1. amorphous Sc2O3 network, reaction Sc-O + H2O → Sc-OH + H-O of one molecule with one Sc-O bond, lowest value found among bonds of this type: rev-vdW-DF2 on r2SCAN+rVV10 geometries (remark: barely checked against measurements; a learned potential made the glass; probably about 0.2 eV too low, to judge by coupled cluster on molecules; the search is unsure in glasses with a metal; the molecule may have easier ways to react; the attacked bond doesn't fully break) energy of the activated complex relative to the free gas and the bare glass 0.04 eV
2. non-crystalline SiO2 with 4.1 surface OH groups per square nanometer, reaction O-H* + Mo(PhEt)2 → O-Mo(PhEt)(PhEt·H)* (Mo(PhEt)2 = bis(ethylbenzene)molybdenum) at a full inhibitor layer of (dimethylamino)trimethylsilane (bound by SiMe3(NMe2) + H* → SiC3H9* + C2H7N; 2.8 per nm²), cell footprint 1.45 nm²: rev-vdW-DF2//r2SCAN+rVV10 (remark: not checked against measurements; a spectator ligand has slipped on or left its metal; an unconfirmed saddle; one patch of a glass that a learned potential made; the slab has a lower form) transition-state energy referenced to the reactants at infinite separation 3.02 eV, energy barrier with respect to the adsorbed state 3.64 eV, ETS(inhibited) − ETS(uninhibited), each at its best site 3.07 eV
3. clean (110) surface of tungsten, reaction Hf(NMe2)4 → Hf(NMe2)3* + NMe2* (Hf(NMe2)4 = tetrakis(dimethylamido)hafnium) at a full inhibitor layer of methanethiol (bound by MeSH → CH3S* + ½ H2; 8.1 per nm²), cell footprint 1.48 nm²: rev-vdW-DF2//r2SCAN+rVV10 (remark: not checked against measurements; from a constrained structure, not a true saddle) transition-state energy referenced to the reactants at infinite separation 4.76 eV, energy barrier with respect to the adsorbed state 5.40 eV, ETS(inhibited) − ETS(uninhibited), each at its best site 7.76 eV
4. β-Si3N4(0001) surface terminated with 6.0 OH nm⁻² and 6.0 NH nm⁻², reaction O-[C3H9Si]* + MoO2Cl2 → O-MoOCl2(O[C3H9Si])* at a full inhibitor layer of (dimethylamino)trimethylsilane (bound by SiMe3(NMe2) + H* → SiC3H9* + C2H7N; 2.0 per nm²), less one molecule per cell,, cell footprint 1.50 nm²: r2SCAN+rVV10 (remark: not checked against measurements; an unconfirmed saddle; the slab has a lower form) transition-state energy referenced to the reactants at infinite separation 1.70 eV, energy barrier with respect to the adsorbed state 2.46 eV
5. non-crystalline HfO2 with 6.7 surface OH groups per square nanometer, reaction O-H* + Hf(OtBu)4 → O-Hf(OtBu)3* + tBuOH (Hf(OtBu)4 = tetrakis(tert-butoxo)hafnium) at a full inhibitor layer of acetic acid (bound by AcOH + OH* → C2H3O2* + H2O; 6.7 per nm²), less one molecule per cell,, cell footprint 1.19 nm²: r2SCAN+rVV10 (remark: not checked against measurements; a higher saddle may lie on the way; a surface atom is drawn up, over an unknown barrier; an unconfirmed saddle; one patch of a glass that a learned potential made) transition-state energy referenced to the reactants at infinite separation 0.03 eV, ETS(inhibited) − ETS(uninhibited), each at its best site 2.11 eV
6. amorphous SiCN:H dielectric whose H atomic fraction is 39% (represented by Si36N22C28H54), reaction Si-N + HF → Si-F + H-N of one molecule with one Si-N bond, average of 3 typical bonds: rev-vdW-DF2 on r2SCAN+rVV10 geometries (remark: barely checked against measurements; the glass is a bond-switching model; probably about 0.2 eV too low, to judge by coupled cluster on molecules; at some sites the attacked bond doesn't fully break; at some sites a higher saddle may lie on the way) energy of the activated complex relative to the free gas and the bare glass 0.78 eV, barrier height from the molecule's lowest-energy configuration adjacent to the bond 1.25 eV
7. non-crystalline Al2O3 with 7.2 surface OH groups per square nanometer, reaction [C4H11O3Si]* + Mo(CO)6 → [C4H11O3Si]Mo(CO)5* + CO at a full inhibitor layer of butyltrihydroxysilane (bound by Si(nBu)(OH)3 + OH* → SiC4H11O3* + H2O; 3.6 per nm²), less one molecule per cell,, cell footprint 1.11 nm²: ωB97M-V//r2SCAN+rVV10 (remark: not checked against measurements; one patch of a glass that a learned potential made; the reference layer relaxed to a lower form; the slab has a lower form) transition-state energy referenced to the reactants at infinite separation 0.51 eV, energy barrier with respect to the adsorbed state 1.31 eV, reaction energy with the products still adsorbed, referenced to the separated reactants -0.06 eV, reaction energy from the separated reactants to the separated products 0.13 eV
8. clean (110) surface of molybdenum, reaction MoO2Cl2 → MoO2Cl* + Cl* at a full inhibitor layer of trimethylamine (bound by NMe3 → C3H8N* + ½ H2; 3.3 per nm²), less one molecule per cell,, cell footprint 1.54 nm²: optB88-vdW//r2SCAN+rVV10 (remark: not checked against measurements; an unconfirmed saddle; its electronic state is in doubt) transition-state energy referenced to the reactants at infinite separation -4.43 eV
9. clean (0001) surface of ruthenium, reaction HfCl4 → HfCl3* + Cl* at a full inhibitor layer of pivalic acid (bound by tBuCOOH → C5H9O2* + ½ H2; 3.8 per nm²), cell footprint 1.57 nm²: r2SCAN+rVV10 (remark: not checked against measurements; the top may be a constrained point on the way into the layer) transition-state energy referenced to the reactants at infinite separation -0.35 eV, ETS(inhibited) − ETS(uninhibited), each at its best site 2.47 eV
10. p-OSG (SiCOH) with 2 CH3 per 3 Si (cell composition Si27C18O45H54), reaction Si-CH3 + HCl → Si-Cl + CH4 of one molecule with one Si-CH3 bond, scission of one 1.84 Å bond chosen for its low-energy product, with 3 O and 1 C around the attacked silicon and 3 H and 1 Si around the leaving carbon, whose other bonds lie 110°, 111° and 111° from it: PBE0-D3(BJ) on r2SCAN+rVV10 geometries (remark: barely checked against measurements; the glass is a bond-switching model; probably about 0.2 eV too low, to judge by coupled cluster on molecules) energy of the activated complex relative to the free gas and the bare glass 1.71 eV, barrier height from the molecule's lowest-energy configuration adjacent to the bond 2.14 eV
11. bare TiN(100) surface, reaction Ru(EtCp)2 → C14H17Ru* + H* (by C-H scission, on the surface's metal atoms; Ru(EtCp)2 = bis(ethylcyclopentadienyl)ruthenium) at a full inhibitor layer of butyltrihydroxysilane (bound by Si(nBu)(OH)3 → SiC4H11O3* + ½ H2; 5.6 per nm²), cell footprint 1.78 nm²: r2SCAN+rVV10 (remark: not checked against measurements; a surface atom is drawn up, over an unknown barrier; from a constrained structure, not a true saddle) transition-state energy referenced to the reactants at infinite separation 8.48 eV, ETS(inhibited) − ETS(uninhibited), each at its best site 8.15 eV
12. clean (111) surface of copper, reaction [C5H4N]* + Hf(NMe2)4 → NMe2* + [C5H4N]Hf(NMe2)3* (Hf(NMe2)4 = tetrakis(dimethylamido)hafnium) at a full inhibitor layer of pyridine (bound by pyridine → C5H4N* + ½ H2; 4.7 per nm²), cell footprint 1.48 nm²: rev-vdW-DF2//r2SCAN+rVV10 (remark: not checked against measurements; a surface atom is drawn up, over an unknown barrier; from a constrained structure, not a true saddle) transition-state energy referenced to the reactants at infinite separation 2.20 eV, energy barrier with respect to the adsorbed state 2.75 eV
13. borosilicate glass with four B to 15 Si (modelled as Si30B8O72), reaction B-O + HF → B-F + H-O of one molecule with one B-O bond, mean over 3 typical bonds: r2SCAN+rVV10 (remark: barely checked against measurements; the glass is a bond-switching model; probably about 0.2 eV too low, to judge by coupled cluster on molecules; at some sites the attacked bond doesn't fully break) energy of the activated complex relative to the free gas and the bare glass 0.63 eV, barrier height from the molecule's lowest-energy configuration adjacent to the bond 1.08 eV